| compound | space group | system | theory | remark | result |
|---|---|---|---|---|---|
| a-In–Ga–Zn–O with cation ratio In:Ga:Zn = 4:2:3 | - | O atom (bonded to 2 In and 1 Ga; 2.91 Å from the defect) at an O vacancy holding two H (charge +2; as one H on metal and a hydroxyl; the missing O was bonded to 3 In; nearest metals In at 2.0 Å, In at 2.2 Å, In at 2.2 Å, Ga at 3.0 Å and Zn at 3.1 Å) | HSE06 on r2SCAN geometries | such values missed their lab check; a learned potential made the glass | ¹⁷O NMR quadrupolar coupling parameter C_Q 4.75 MHz |
| the reaction RuCl* + H* → Ru* + HCl* on Ru(0001) | - | - | rev-vdW-DF2 | this method puts whole depositions too far uphill | reaction energy with each species adsorbed separately 1.87 eV |
| hydroxylated (-111) surface of monoclinic HfO2, bearing 2.3 terminal and 2.3 bridging OH groups per square nanometre | - | reaction O-HfI3* + H2O → O-HfI2(OH)* + HI (co-reactant's ligand exchange; following O-H* + HfI4 → O-HfI3* + HI; the grafted Hf is bonded to two O and one OH of the surface), 1.31 nm² cell | r2SCAN+rVV10 | - | difference in zero-point energy between the transition state and the adsorbed state -0.17 eV; ZPE contribution to the saddle-point energy relative to the separated reactants -0.07 eV; ZPE shift of the initial-state adsorption energy (before reaction) 0.10 eV; difference in zero-point energy between the separated products and the separated reactants (products minus reactants) -0.10 eV |
| nickel monoaluminide | No. 221 | freestanding 3.04 nm (110) film, 15 atomic layers | RPBE on rescaled r2SCAN geometries | this method missed its lab check on elements' work functions | WF 4.65 eV |
| Si27C18O45H54 supercell representing low-k OSG (SiCOH) with 2 terminal methyls per 3 Si | - | one Kr atom, at one cell's bottleneck, centred 1.93 Å from the nearest atom of the undisturbed glass, closest contact Kr to H 2.76 Å | r2SCAN+rVV10 | not checked against measurements; the glass is a bond-switching model | permeation energy barrier ΔE_perm (top of the easiest pathway through the glass, with the free gas as zero) 0.04 eV; migration barrier from the lowest-energy site to the highest saddle point on the most favorable path through the glass 0.27 eV; change in the permeation barrier due to zero-point motion 0.01 eV |
| gas-phase reaction HfCl4(OH2) → HfCl4 + H2O | - | - | a collision-limit estimate on ωB97M-V//PBE0-D3(BJ) | not checked against measurements | upper bound on log10(k∞/s⁻¹) at 200 °C 9.3; upper bound on log10(k∞/s⁻¹) at 300 °C 10.4; upper bound on log10(k∞/s⁻¹) at 400 °C 11.2 |
| cubic indium(III) phosphide | No. 216 | Ru on the In site | r2SCAN+rVV10 with HSE06 band edges | less sure for a partly filled d or f shell; a charge may not be stable | charge-state transition level (0/−1) referenced to the VBM 1.41 eV; charge-state transition level (0/−1) under the CBM 0.01 eV |
| the reaction CH3CCHCCH2* → CH3CCH* + CH2C* on Al/Rh-terminated RhAl(110) | - | - | rev-vdW-DF2 | the barrier may be too low, as DFT didn't follow the whole path | stretched C–C distance of the dissociating bond in the transition state 2.22 Å; imaginary frequency of the transition state (magnitude, rigid slab) 134 cm^-1; transition-state net Bader charge of the adsorbate -1.69 e; ZPE correction to the forward barrier -0.07 eV |
| NH2 adsorbed on hydroxylated monoclinic ZrO2(-111), with 4.5 bridging OH per nm² | - | coverage 0.75 per nm², intact | rev-vdW-DF2//r2SCAN+rVV10 | not checked against measurements | adsorption energy E_ads (negative = exothermic) -1.07 eV |
| two-atom system of uncharged Sc and Ti in free space | - | lowest electronic state found, relative to the separate atoms | scalar-relativistic Hartree-Fock | not checked against measurements | energy relative to the separated atoms at R = 1.1 Å 53.17 eV; energy relative to the separated atoms at R = 1.2 Å 35.94 eV; energy relative to the separated atoms at R = 1.3 Å 24.57 eV; energy relative to the separated atoms at R = 1.4 Å 17.09 eV; energy relative to the separated atoms at R = 1.5 Å 12.21 eV; energy relative to the separated atoms at R = 1.6 Å 8.925 eV |
| InGaZnO4 in a low-density amorphous state at 5.24 g/cm³ | - | O atom (bonded to 3 In and 1 Ga; 2.66 Å from the defect) at interstitial H (charge +1; as a hydroxyl; nearest metals Zn at 2.4 Å, In at 2.6 Å, In at 2.9 Å, In at 3.1 Å and Ga at 3.2 Å) | LAK on r2SCAN geometries | such values missed their lab check; a learned potential made the glass | ¹⁷O NMR quadrupolar coupling parameter C_Q -2.93 MHz |
| amorphous In-Ga-Zn oxide (In:Ga:Zn = 1:3:2) | - | O atom (bonded to 3 Ga; 3.31 Å from the defect) at an O vacancy holding one H (charge +1; as H on metal; the missing O was bonded to 2 Ga and 1 Zn; nearest metals Ga at 1.7 Å, Zn at 1.9 Å, Ga at 2.1 Å, Ga at 2.9 Å and In at 3.5 Å) | LAK on r2SCAN geometries | such values missed their lab check; a learned potential made the glass | ¹⁷O NMR quadrupolar coupling parameter C_Q 5.83 MHz |
| N-doped amorphous Ga-Zn-O (one N_O, Ga:Zn = 5:1) | - | at an O site originally bonded to Ga at 1.87 Å, Ga at 1.93 Å, Ga at 1.95 Å | DD-PBE0 | a learned potential made the glass; not checked against measurements, and a related check on crystals missed; a single hole may be bound too weakly; one site in one model | effective Hubbard correlation energy U of the defect 0.11 eV |
| gas-phase reaction ZrCp2Br2 → ZrCp2Br + Br | - | - | PBE0-D3(BJ) | - | Zr-L bond length in the reactant (L = leaving ligand, bound through Br) 2.581 Å; total WMBO to the leaving ligand 0.87; relaxed bond stiffness (inverse compliance) of the bond being cleaved 140 N/m; sum of Bader atomic charges over the leaving ligand in the reactant -0.64 e; electronic dissociation energy to unrelaxed fragments 414 kJ/mol |
| gaseous P(SH) | - | name: (sulfanyl)phosphorus | binary-encounter-Bethe (BEB) theory on Hartree-Fock orbitals with an ωB97M-V threshold | not checked against measurements; a ground state's spin is unsure | maximum total electron-impact ionization cross section 7.74 Å²; electron energy at which the ionization cross section peaks 58 eV |
| dissociative attachment process e + GeF3Cl → F⁻ + GeF2Cl in the gas phase | - | - | ωB97M-V//ωB97X-D3(BJ) | not checked against measurements | 0 K thermochemical limit for the reaction 1.83 eV |